## Zr3TiPd12 in P-3m1
SevenNet-l3i5 (machine-learned potential) results
shear modulus (Hill average): 49.29 GPa
Young's modulus (Hill average): 134.7 GPa
highest zone-centre vibration of the computed cell: 218.5 cm⁻¹
energy of mixing from TiPd3 and ZrPd3 in the P63/mmc structure: 8.259 meV/atom
Poisson's ratio (Hill average): 0.366
longitudinal speed of sound in a polycrystal: 4.773 km/s

## Mn3N2 in R-3c
PET-OMat-S (machine-learned potential) results
shear modulus (Hill average): 93.97 GPa
Young's modulus (Hill average): 234.5 GPa
elastic constant C11: 247.8 GPa
elastic constant C12: 77.21 GPa
elastic constant C13: 112.0 GPa
elastic constant C33: 319.5 GPa

## Nb4Ru4CN3 in I4mm
PET-OMat-S (machine-learned potential) results
shear modulus (Hill average): 139.6 GPa
Young's modulus (Hill average): 358.6 GPa
highest zone-centre vibration of the computed cell: 627.7 cm⁻¹
energy of mixing from NbRuN and NbRuC in the P4/nmm structure: 7.496 meV/atom
Poisson's ratio (Hill average): 0.284
longitudinal speed of sound in a polycrystal: 7.045 km/s

## MgCd3Zn2Te5S in Cm
PET-OMat-S (machine-learned potential) results
shear modulus (Hill average): 15.25 GPa
Young's modulus (Hill average): 40.36 GPa
highest zone-centre vibration of the computed cell: 264.8 cm⁻¹
energy of mixing from MgCd3Zn2S6 and MgCd3Zn2Te6 in the Cm structure: 41.18 meV/atom
Poisson's ratio (Hill average): 0.323
longitudinal speed of sound in a polycrystal: 3.399 km/s

## Ti2Nb3N5 in C2/m
PET-MAD-S 1.6 (machine-learned potential) results
shear modulus (Hill average): 122.2 GPa
Young's modulus (Hill average): 319.4 GPa
Poisson's ratio (Hill average): 0.307
longitudinal speed of sound in a polycrystal: 7.804 km/s
transverse speed of sound in a polycrystal: 4.121 km/s
elastic Debye temperature: 631.3 K

## Zr2Sn3Se10 in C2/m
rVV10 results
shear modulus (Hill average): 17.01 GPa
Young's modulus (Hill average): 43.63 GPa
Poisson's ratio (Hill average): 0.282

## YPd2Si in P6_3/mmc
PET-MAD-S 1.6 (machine-learned potential) results
shear modulus (Hill average): 53.33 GPa
Young's modulus (Hill average): 140.9 GPa
elastic constant C11: 217.9 GPa
elastic constant C12: 118.0 GPa
elastic constant C13: 83.34 GPa
elastic constant C33: 187.2 GPa

## Sb4TeSe3Br4 in P3m1
MACE-MPA-0+D3(BJ) (machine-learned potential) results
shear modulus (Hill average): 9.70 GPa
Young's modulus (Hill average): 25.18 GPa
elastic constant C11: 46.42 GPa
elastic constant C12: 22.57 GPa
elastic constant C13: 11.05 GPa
elastic constant C33: 22.30 GPa

## MgY2Rh3 in P-3m1
PET-OMat-S (machine-learned potential) results
shear modulus (Hill average): 39.99 GPa
Young's modulus (Hill average): 106.6 GPa
elastic constant C11: 161.6 GPa
elastic constant C12: 82.13 GPa
elastic constant C13: 76.63 GPa
elastic constant C33: 164.3 GPa

## In4TiVF2Cl8 in I4/mmm
MACE-MPA-0 (machine-learned potential) results
shear modulus (Hill average): 9.16 GPa
Young's modulus (Hill average): 23.21 GPa
highest zone-centre vibration of the computed cell: 525.3 cm⁻¹
energy of mixing from In2TiFCl4 and In2VFCl4 in the P4/mmm structure: -38.66 meV/atom
Poisson's ratio (Hill average): 0.267
longitudinal speed of sound in a polycrystal: 2.956 km/s

## LaTlSSe in R3m
SevenNet-0 (machine-learned potential) results
shear modulus (Hill average): 14.95 GPa
Young's modulus (Hill average): 39.26 GPa
elastic constant C11: 63.36 GPa
elastic constant C12: 27.29 GPa
elastic constant C13: 23.59 GPa
elastic constant C33: 44.80 GPa

## Ba3SrAu4Sn2 in C2
PET-MAD-S 1.6 (machine-learned potential) results
shear modulus (Hill average): 16.70 GPa
Young's modulus (Hill average): 44.50 GPa
highest zone-centre vibration of the computed cell: 117.3 cm⁻¹
energy of mixing from Ba2Au2Sn and Sr2Au2Sn in the Immm structure: 7.945 meV/atom
Poisson's ratio (Hill average): 0.333
longitudinal speed of sound in a polycrystal: 2.793 km/s

## V3Ga2 in P4/mbm
PET-OMat-S (machine-learned potential) results
shear modulus (Hill average): 54.41 GPa
Young's modulus (Hill average): 145.9 GPa
elastic constant C11: 192.1 GPa
elastic constant C12: 180.6 GPa
elastic constant C13: 100.4 GPa
elastic constant C33: 233.3 GPa

## Ba2Cu3AgO4 in C2/m
SevenNet-0 (machine-learned potential) results
shear modulus (Hill average): 21.90 GPa
Young's modulus (Hill average): 58.78 GPa
highest zone-centre vibration of the computed cell: 571.1 cm⁻¹
energy of mixing from BaAg2O2 and BaCu2O2 in the I41/amd structure: 4.163 meV/atom
Poisson's ratio (Hill average): 0.342
longitudinal speed of sound in a polycrystal: 3.908 km/s

## Na4Cd4P2BiSb in Pm
GGA-PBEsol results
shear modulus (Hill average): 17.69 GPa
Young's modulus (Hill average): 46.35 GPa
highest zone-centre vibration of the computed cell: 265.0 cm⁻¹
energy of mixing from Na2Cd2PSb and Na2Cd2PBi in the R3m structure: 0.758 meV/atom
Poisson's ratio (Hill average): 0.310
longitudinal speed of sound in a polycrystal: 3.506 km/s

## HfWS4 in P2_1
PET-MAD-S 1.6 (machine-learned potential) results
shear modulus (Hill average): 45.13 GPa
Young's modulus (Hill average): 115.5 GPa
Poisson's ratio (Hill average): 0.279
longitudinal speed of sound in a polycrystal: 4.463 km/s
transverse speed of sound in a polycrystal: 2.470 km/s
elastic Debye temperature: 310.6 K

## Au4Ag3 in Immm
EAM (force field) results
shear modulus (Hill average): 33.68 GPa
Young's modulus (Hill average): 93.67 GPa
Poisson's ratio (Hill average): 0.391
longitudinal speed of sound in a polycrystal: 3.454 km/s
transverse speed of sound in a polycrystal: 1.463 km/s
elastic Debye temperature: 192.4 K

## Zn3V2O8 in R-3m
PET-OMAD-S+D3(BJ) (machine-learned potential) results
shear modulus (Hill average): 57.41 GPa
Young's modulus (Hill average): 151.1 GPa
elastic constant C11: 205.2 GPa
elastic constant C12: 107.2 GPa
elastic constant C13: 90.40 GPa
elastic constant C33: 246.5 GPa

## TaVPt2 in C2/m
SevenNet-0 (machine-learned potential) results
shear modulus (Hill average): 31.60 GPa
Young's modulus (Hill average): 90.82 GPa
highest zone-centre vibration of the computed cell: 258.4 cm⁻¹
energy of mixing from VPt and TaPt in the Pmma structure: -61.55 meV/atom
Poisson's ratio (Hill average): 0.437
longitudinal speed of sound in a polycrystal: 4.149 km/s

## Cd2Mg3ZnS6 in Pm
PET-OMAD-S (machine-learned potential) results
shear modulus (Hill average): 17.53 GPa
Young's modulus (Hill average): 47.93 GPa
highest zone-centre vibration of the computed cell: 356.1 cm⁻¹
energy of mixing from CdZn2S3 and CdMg2S3 in the R3m structure: 3.761 meV/atom
Poisson's ratio (Hill average): 0.367
longitudinal speed of sound in a polycrystal: 4.963 km/s

## MnAuZn2 in I-4m2
PET-OMat-S (machine-learned potential) results
shear modulus (Hill average): 29.34 GPa
Young's modulus (Hill average): 80.44 GPa
elastic constant C11: 140.7 GPa
elastic constant C12: 72.70 GPa
elastic constant C13: 97.71 GPa
elastic constant C33: 116.3 GPa

## Y4AgZn in P4/mmm
PET-OMAD-S (machine-learned potential) results
shear modulus (Hill average): 28.08 GPa
Young's modulus (Hill average): 71.37 GPa
elastic constant C11: 80.58 GPa
elastic constant C12: 32.61 GPa
elastic constant C13: 42.32 GPa
elastic constant C33: 71.17 GPa

## BaCaFeN2 in C2/m
PET-OMat-S (machine-learned potential) results
remark: not the ground state
shear modulus (Hill average): 24.36 GPa
Young's modulus (Hill average): 63.01 GPa
Poisson's ratio (Hill average): 0.293
longitudinal speed of sound in a polycrystal: 4.354 km/s
transverse speed of sound in a polycrystal: 2.354 km/s
elastic Debye temperature: 289.4 K

## La2CrAl3 in P6_3/mmc
MACE-MPA-0 (machine-learned potential) results
shear modulus (Hill average): 37.70 GPa
Young's modulus (Hill average): 94.69 GPa
elastic constant C11: 99.38 GPa
elastic constant C12: 38.51 GPa
elastic constant C13: 45.76 GPa
elastic constant C33: 129.3 GPa

## PdNiCu in I4mm
EAM (force field) results
shear modulus (Hill average): 43.27 GPa
Young's modulus (Hill average): 117.0 GPa
elastic constant C11: 200.4 GPa
elastic constant C12: 75.90 GPa
elastic constant C13: 119.6 GPa
elastic constant C33: 157.5 GPa

## RbKH2I4 in I422
AM05 results
shear modulus (Hill average): 3.70 GPa
Young's modulus (Hill average): 9.51 GPa
highest zone-centre vibration of the computed cell: 894.2 cm⁻¹
Poisson's ratio (Hill average): 0.285
longitudinal speed of sound in a polycrystal: 1.890 km/s
transverse speed of sound in a polycrystal: 1.037 km/s

## AuSnSb in R3
MACE-MPA-0 (machine-learned potential) results
shear modulus (Hill average): 11.98 GPa
Young's modulus (Hill average): 33.28 GPa
elastic constant C11: 57.42 GPa
elastic constant C12: 40.03 GPa
elastic constant C13: 48.15 GPa
elastic constant C33: 76.59 GPa

## Y2AlN3 in C2/m
HSE results
shear modulus (Hill average): 92.05 GPa
Young's modulus (Hill average): 230.8 GPa
Poisson's ratio (Hill average): 0.254
longitudinal speed of sound in a polycrystal: 7.198 km/s
transverse speed of sound in a polycrystal: 4.136 km/s
elastic Debye temperature: 586.3 K

## PtAuAg2 in R-3m
PET-OMat-S (machine-learned potential) results
shear modulus (Hill average): 35.33 GPa
Young's modulus (Hill average): 97.40 GPa
elastic constant C11: 206.4 GPa
elastic constant C12: 112.2 GPa
elastic constant C13: 93.02 GPa
elastic constant C33: 193.8 GPa

## Ag2TlInS4 in I-4
PET-MAD-S 1.6 (machine-learned potential) results
shear modulus (Hill average): 11.43 GPa
Young's modulus (Hill average): 32.02 GPa
highest zone-centre vibration of the computed cell: 302.5 cm⁻¹
energy of mixing from AgInS2 and AgTlS2 in the I-42d structure: 0.479 meV/atom
Poisson's ratio (Hill average): 0.400
longitudinal speed of sound in a polycrystal: 3.542 km/s

## Ca3As2P in P-62m
MACE-MPA-0 (machine-learned potential) results
shear modulus (Hill average): 30.67 GPa
Young's modulus (Hill average): 76.31 GPa
elastic constant C11: 93.64 GPa
elastic constant C12: 38.42 GPa
elastic constant C13: 20.06 GPa
elastic constant C33: 103.2 GPa

## Cu3Pd5Sn3 in Cm
PET-OMat-S (machine-learned potential) results
shear modulus (Hill average): 27.42 GPa
Young's modulus (Hill average): 76.80 GPa
highest zone-centre vibration of the computed cell: 182.8 cm⁻¹
Poisson's ratio (Hill average): 0.401
longitudinal speed of sound in a polycrystal: 4.035 km/s
transverse speed of sound in a polycrystal: 1.643 km/s